OFR2 predicts that a neutral O interstitial in Ir7Pt (Fm-3m) (32-atom cell) has a density of states within about 0.4 eV of the Fermi level of 1.059 states/eV per atom.
r2SCAN meta-GGA predicts that a neutral Cu interstitial in 4H-GeC (P63mc) (32-atom cell) has a theoretical widest gap near the Fermi level of 2.205 eV and a theoretical gap between filled and empty levels of 0.000 eV.
HSE06 hybrid DFT gives the (11-20) facet of trigonal Ga₃BN₂P₂ (No. 156) (slab thickness = 6.7 Å) a theoretical band gap of 2.1 eV.
WC gives the (110) facet of tetragonal Nb-Ru compound Nb₅Ru₃ (No. 123) (slab thickness = 9.0 Å) (remark: doubtful: it includes the strain energy of another functional's geometry) a surface energy of 2.5 J/m2.
PET-OMAD-S (machine-learned potential) gives Bi(Sb) (site 2 of 2) in monoclinic Ga₄As₃Sb (No. 8) (1 of 6 replaced) a substitution energy of 0.5 eV.
r2SCAN-L predicts that Na(Al) in aluminum nitride (1 of 24 replaced) (remark: doubtful: it includes the strain energy of another functional's geometry) has a substitution energy of 7.0 eV.
HSE06 hybrid DFT gives the (11-20) facet of rhombohedral Sc₂AsS (No. 166) (slab thickness = 3.7 Å) a work function of 3.2 eV.
HSE06 hybrid DFT predicts that V(C) (q = 0) in rhombohedral YC₃O₆H₃ (No. 160) (cell size N_atoms = 26) has a theoretical widest gap near the Fermi level of 3.074 eV, a theoretical gap between filled and empty levels of 3.074 eV, a net spin moment of the cell of 2 μB and a largest spin moment on one atom of 1.300 μB.
HSE06 hybrid DFT predicts that the (100) surface of SrRuPF (P4/nmm) (10.0 Å film) has a density of states within about 0.2 eV of the Fermi level of 0.119 states/eV per atom.
HSE06 hybrid DFT predicts that As(Ti) (11-fold site) in hexagonal titanium (No. 191) (1 of 36 replaced) has a density of states within about 0.4 eV of the Fermi level of 0.655 states/eV per atom.
r2SCAN meta-GGA predicts that tetragonal Hg₂OS (No. 122) has a shear modulus (Hill average) of 8.15 GPa, a Young's modulus (Hill average) of 23.61 GPa, an elastic constant C11 of 80.16 GPa, an elastic constant C12 of 70.39 GPa, an elastic constant C13 of 72.77 GPa and an elastic constant C33 of 84.90 GPa.
MACE-MPA-0 (machine-learned potential) gives triclinic Ba₂Sb₂As₃P (No. 1) a transverse speed of sound in a polycrystal of 1.668 km/s and an elastic Debye temperature of 177.7 K.
PET-OMat-S (machine-learned potential) predicts that Hg(In) in triclinic indium gold zirconium telluride InAuZrTe₃ (No. 2) (1 of 6 replaced) has a substitution energy of 0.4 eV.
MS-B86bl gives hexagonal zirconium aluminum phosphide Zr₆Al₂P (No. 189) a density of states within about 0.2 eV of the Fermi level of 0.981 states/eV per atom.
DFT (PBEsol) gives GaVO4 (C2/m) a hole mass (harmonic mean over directions) of 2.182 m_e, a shear modulus (Hill average) of 61.30 GPa, a Young's modulus (Hill average) of 163.0 GPa, a Poisson's ratio (Hill average) of 0.329 and a longitudinal speed of sound in a polycrystal of 7.301 km/s.
HSE06 hybrid DFT predicts that the (110) facet of triclinic Cs₂ThH₂S₄ (No. 2) (slab thickness = 6.5 Å) has a theoretical smallest direct gap of 3.470 eV.
DFT-LDA predicts that a neutral Au vacancy (site 3 of 3) in Ca2MgAu4Ga3 (P-4m2) (30-atom cell) has a density of states within about 0.4 eV of the Fermi level of 0.447 states/eV per atom.
HISS predicts that the (10-10) surface of GdPdTl (P-62m) (13.3 Å film) (remark: doubtful: it includes the strain energy of another functional's geometry) has a surface energy of 1.2 J/m2.
DFT (PBEsol) predicts that monoclinic Ti-Mo compound Ti₃Mo₅ (No. 12) (remark: without LO-TO splitting) has a highest zone-center phonon of 296 cm-1.
DFT-LDA gives the (11-20) facet of rhombohedral Cu-Al compound Cu₇Al (No. 166) (slab thickness = 3.9 Å) a work function of 4.8 eV.
SevenNet-0 (machine-learned potential) predicts that monoclinic barium copper silver oxide Ba₂Cu₃AgO₄ (No. 12) has a bulk modulus of 62 GPa.
PET-OMat-S (machine-learned potential) gives orthorhombic magnesium lead germanide Mg₇PbGe₄ (No. 44) (dopant pair: middle) (remark: doubtful: the cells may differ in a second way, such as a distortion that only some of them made, so their differences needn't come from the stated change) an interaction energy of the pair (negative for attraction) of -0.737 eV.
HSE06 hybrid DFT predicts that a (100) thin film of Ta-W-Mo compound TaW₄Mo₄ (slab thickness of about 10 Å, indexed in the ordered cell, Mo atoms nearest the surface replaced with Ti) has a density of states within about 0.2 eV of the Fermi level of 0.652 states/eV per atom.
r2SCAN meta-GGA predicts that orthorhombic barium copper germanide BaCuGe₃ (No. 42) has an elastic Debye temperature of 298.1 K.